Within transition-state theory on r2SCAN+rVV10, dicarbonyl(cyclopentadienyl)(ethyl)ruthenium adsorbed on a full inhibitor layer of acetylacetone (enol) (bound by Hacac + NH2* → C5H7O2* + NH3; 3.4 per nm²), less one molecule per cell, on a-Si3N4 surface bearing 4.3 NH2 groups and 4.3 NH groups per nm² (lateral cell area: 1.16 nm²) (remark: not checked against measurements; one patch of a glass that a learned potential made; the slab has a lower form; with estimated vibrations) is found to have an Arrhenius E_des for intact molecular desorption at 250 °C of 0.74 eV, a log10(A_des / s⁻¹) for molecular desorption at 250 °C of 17.9, a lg(k_des/s⁻¹), molecular desorption, T = 150 °C of 9.1, a lg(k_des/s⁻¹), molecular desorption, T = 250 °C of 10.8 and a lg(k_des/s⁻¹), molecular desorption, T = 350 °C of 11.9. Within transition-state theory on optB88-vdW//r2SCAN+rVV10, trimethylaluminium adsorbed on model native oxide of Cu: Cu2O(100), bridging OH coverage 5.6 per nm² (lateral cell area: 1.43 nm²) (remark: not checked against measurements) is found to have an Arrhenius E_des for intact molecular desorption at 250 °C of 1.22 eV, a lg(k_des/s⁻¹), molecular desorption, T = 150 °C of 3.4, a lg(k_des/s⁻¹), molecular desorption, T = 250 °C of 6.2, a lg(k_des/s⁻¹), molecular desorption, T = 350 °C of 8.1 and a lg(k_des/s⁻¹), molecular desorption, T = 450 °C of 9.4. Within transition-state theory on r2SCAN+rVV10, tricarbonyl(trimethylenemethane)ruthenium adsorbed on a full inhibitor layer of trimethoxy(propyl)silane (bound by Si(nPr)(OMe)3 + H* → SiC5H13O2* + CH4O; 2.8 per nm²), less one molecule per cell, on amorphous SiO2 surface with an OH density of 4.1 nm⁻² (lateral cell area: 1.45 nm²) (remark: not checked against measurements; one patch of a glass that a learned potential made; the slab has a lower form; with estimated vibrations) is found to have an Arrhenius E_des for intact molecular desorption at 250 °C of 0.73 eV, a log10(A_des / s⁻¹) for molecular desorption at 250 °C of 17.6, a lg(k_des/s⁻¹), molecular desorption, T = 150 °C of 8.9, a lg(k_des/s⁻¹), molecular desorption, T = 250 °C of 10.6 and a lg(k_des/s⁻¹), molecular desorption, T = 350 °C of 11.7. Within transition-state theory on optB88-vdW//r2SCAN+rVV10, AlCl3 adsorbed on a full inhibitor layer of butanethiol (bound by BuSH → C4H9* + S* + ½ H2; 2.7 per nm²), less one molecule per cell, on clean W(110) (lateral cell area: 1.48 nm²) (remark: not checked against measurements; with estimated vibrations) is found to have an Arrhenius E_des for intact molecular desorption at 250 °C of 2.26 eV, a lg(k_des/s⁻¹), molecular desorption, T = 150 °C of -10.2, a lg(k_des/s⁻¹), molecular desorption, T = 250 °C of -5.0 and a lg(k_des/s⁻¹), molecular desorption, T = 350 °C of -1.6. Within transition-state theory on rev-vdW-DF2//r2SCAN+rVV10, PCl3 adsorbed on amorphous Al2O3 surface with an OH density of 7.2 nm⁻² (lateral cell area: 1.11 nm²) (remark: not checked against measurements; includes a surface proton's move; one patch of a glass that a learned potential made; the slab has a lower form) is found to have an Arrhenius E_des for intact molecular desorption at 250 °C of 0.55 eV, a lg(k_des/s⁻¹), molecular desorption, T = 150 °C of 10.3, a lg(k_des/s⁻¹), molecular desorption, T = 250 °C of 11.6, a lg(k_des/s⁻¹), molecular desorption, T = 350 °C of 12.4 and a lg(k_des/s⁻¹), molecular desorption, T = 450 °C of 13.0. RuO4 adsorbed on (2×2)-O/Ru(0001) with 1/4 ML of O at hcp sites (lateral cell area: 1.01 nm²) was studied in transition-state theory on rev-vdW-DF2//r2SCAN+rVV10 (remark: not checked against measurements; a lower, reacted state exists), where its Arrhenius E_des for intact molecular desorption at 250 °C equals 3.05 eV, its lg(k_des/s⁻¹), molecular desorption, T = 150 °C equals -19.3, its lg(k_des/s⁻¹), molecular desorption, T = 250 °C equals -12.3, its lg(k_des/s⁻¹), molecular desorption, T = 350 °C equals -7.6 and its lg(k_des/s⁻¹), molecular desorption, T = 450 °C equals -4.2. TiCl4 adsorbed on amorphous HfO2 with 6.7 OH per nm² (1.19 nm² cell) was studied in transition-state theory on optB88-vdW//r2SCAN+rVV10 (remark: not checked against measurements; includes a surface proton's move; one patch of a glass that a learned potential made; the adsorbed molecule has a nearly broken bond), where its Arrhenius E_des for intact molecular desorption at 250 °C equals 1.82 eV, its lg(k_des/s⁻¹), molecular desorption, T = 150 °C equals -3.3, its lg(k_des/s⁻¹), molecular desorption, T = 250 °C equals 0.8, its lg(k_des/s⁻¹), molecular desorption, T = 350 °C equals 3.6 and its lg(k_des/s⁻¹), molecular desorption, T = 450 °C equals 5.6. Within transition-state theory on optB88-vdW//r2SCAN+rVV10, Mo(CO)6 adsorbed on a full inhibitor layer of butanal (bound by butanal → C4H7O* + ½ H2; 5.9 per nm²) on bare Mo(110) (1.54 nm² cell) (remark: not checked against measurements; with estimated vibrations) is found to have an Arrhenius E_des for intact molecular desorption at 250 °C of 0.49 eV, a lg(k_des/s⁻¹), molecular desorption, T = 150 °C of 10.6, a lg(k_des/s⁻¹), molecular desorption, T = 250 °C of 11.7 and a lg(k_des/s⁻¹), molecular desorption, T = 350 °C of 12.4. Within transition-state theory on r2SCAN+rVV10, tetrakis(dimethylamido)hafnium adsorbed on a full inhibitor layer of acetic acid (bound by AcOH + OH* → C2H3O2* + H2O; 4.1 per nm²) on a-MoO3 with 4.1 OH/nm² (Mo native oxide model) (lateral cell area: 1.46 nm²) (remark: not checked against measurements; a structure isn't fully relaxed; includes a rearrangement of the surface; one patch of a glass that a learned potential made; the reference layer relaxed to a lower form; with estimated vibrations) is found to have an Arrhenius E_des for intact molecular desorption at 250 °C of 1.54 eV, a log10(A_des / s⁻¹) for molecular desorption at 250 °C of 20.0, a lg(k_des/s⁻¹), molecular desorption, T = 150 °C of 1.6, a lg(k_des/s⁻¹), molecular desorption, T = 250 °C of 5.1 and a lg(k_des/s⁻¹), molecular desorption, T = 350 °C of 7.5. Tetrakis(ethylmethylamido)hafnium adsorbed on amorphous Si2N2O surface terminated with 1.7 NH2, 3.4 OH and 3.4 NH groups per nm² (lateral cell area: 1.18 nm²) was studied in transition-state theory on rev-vdW-DF2//r2SCAN+rVV10 (remark: not checked against measurements; crowded by its periodic images; one patch of a glass that a learned potential made; the slab has a lower form), where its Arrhenius E_des for intact molecular desorption at 250 °C equals 1.03 eV, its lg(k_des/s⁻¹), molecular desorption, T = 150 °C equals 10.1 and its lg(k_des/s⁻¹), molecular desorption, T = 250 °C equals 12.4. Within transition-state theory on rev-vdW-DF2//r2SCAN+rVV10, bis(cyclopentadienyl)ruthenium adsorbed on a full inhibitor layer of butylphosphonic acid (bound by BuPO3H2 → PC4H10O3* + ½ H2; 5.6 per nm²), less one molecule per cell, on bare TiN(100) (1.78 nm² cell) (remark: not checked against measurements; with estimated vibrations) is found to have an Arrhenius E_des for intact molecular desorption at 250 °C of 0.43 eV, a lg(k_des/s⁻¹), molecular desorption, T = 150 °C of 11.1, a lg(k_des/s⁻¹), molecular desorption, T = 250 °C of 12.1 and a lg(k_des/s⁻¹), molecular desorption, T = 350 °C of 12.8. Butanethiol adsorbed on hydroxylated wz-ZnO(0001) slab with a bridging OH surface density of 5.6 nm⁻² (lateral cell area: 1.08 nm²) was studied in transition-state theory on rev-vdW-DF2//r2SCAN+rVV10 (remark: not checked against measurements; includes a rearrangement of the surface; the polar slab has an unscreened field), where its Arrhenius E_des for intact molecular desorption at 250 °C equals 0.54 eV, its lg(k_des/s⁻¹), molecular desorption, T = 150 °C equals 10.8, its lg(k_des/s⁻¹), molecular desorption, T = 250 °C equals 12.1 and its lg(k_des/s⁻¹), molecular desorption, T = 350 °C equals 12.9. Pinacolborane adsorbed on clean Cu(111) (lateral cell area: 0.88 nm²) was studied in transition-state theory on optB88-vdW//r2SCAN+rVV10 (remark: not checked against measurements), where its Arrhenius E_des for intact molecular desorption at 250 °C equals 0.53 eV, its lg(k_des/s⁻¹), molecular desorption, T = 150 °C equals 10.2, its lg(k_des/s⁻¹), molecular desorption, T = 250 °C equals 11.4, its lg(k_des/s⁻¹), molecular desorption, T = 350 °C equals 12.2 and its lg(k_des/s⁻¹), molecular desorption, T = 450 °C equals 12.8. Within transition-state theory on r2SCAN+rVV10, MoO2Br2 adsorbed on amorphous TiO2 surface with an OH density of 4.1 nm⁻² (lateral cell area: 1.46 nm²) (remark: not checked against measurements; one patch of a glass that a learned potential made) is found to have an Arrhenius E_des for intact molecular desorption at 250 °C of 1.29 eV, a log10(A_des / s⁻¹) for molecular desorption at 250 °C of 18.5, a lg(k_des/s⁻¹), molecular desorption, T = 150 °C of 3.2, a lg(k_des/s⁻¹), molecular desorption, T = 250 °C of 6.1, a lg(k_des/s⁻¹), molecular desorption, T = 350 °C of 8.1 and a lg(k_des/s⁻¹), molecular desorption, T = 450 °C of 9.5. MoCl5 adsorbed on a full inhibitor layer of acetic acid (bound by AcOH + OH* → C2H3O2* + H2O; 3.8 per nm²), less one molecule per cell, on disordered RuO2 adlayer on Ru(0001) with surface OH coverage of 3.8 per nm² (model of native RuOx on Ru) (lateral cell area: 1.57 nm²) was studied in transition-state theory on rev-vdW-DF2//r2SCAN+rVV10 (remark: not checked against measurements; its electronic state is in doubt; one patch of a glass that a learned potential made; the reference layer relaxed to a lower form; with estimated vibrations), where its Arrhenius E_des for intact molecular desorption at 400 °C equals 1.55 eV, its lg(k_des/s⁻¹), molecular desorption, T = 250 °C equals 4.1, its lg(k_des/s⁻¹), molecular desorption, T = 400 °C equals 7.4 and its lg(k_des/s⁻¹), molecular desorption, T = 550 °C equals 9.5. Within transition-state theory on r2SCAN+rVV10, tetrakis(dimethylamido)zirconium adsorbed on clean Co(0001) (lateral cell area: 0.84 nm²) (remark: crowded by its periodic images) is found to have an Arrhenius E_des for intact molecular desorption at 250 °C of 2.69 eV, a log10(A_des / s⁻¹) for molecular desorption at 250 °C of 23.0, a lg(k_des/s⁻¹), molecular desorption, T = 150 °C of -9.0, a lg(k_des/s⁻¹), molecular desorption, T = 250 °C of -2.9, a lg(k_des/s⁻¹), molecular desorption, T = 350 °C of 1.2 and a lg(k_des/s⁻¹), molecular desorption, T = 450 °C of 4.2. H2 adsorbed on AlN(0001), with NH2 on three in four of the top Al atoms and NH3 on the rest, carrying the product of N-H* + Ru(EtCp)2 → N-Ru(EtCp)* + EtCpH (lateral cell area: 1.00 nm²) was studied in transition-state theory on optB88-vdW//r2SCAN+rVV10 (remark: not checked against measurements; the polar slab has an unscreened field; the precursor's own reaction is doubtful; the reference surface relaxed to a lower form), where its Arrhenius E_des for intact molecular desorption at 250 °C equals 0.01 eV, its lg(k_des/s⁻¹), molecular desorption, T = 150 °C equals 12.2, its lg(k_des/s⁻¹), molecular desorption, T = 250 °C equals 12.2, its lg(k_des/s⁻¹), molecular desorption, T = 350 °C equals 12.2 and its lg(k_des/s⁻¹), molecular desorption, T = 450 °C equals 12.2.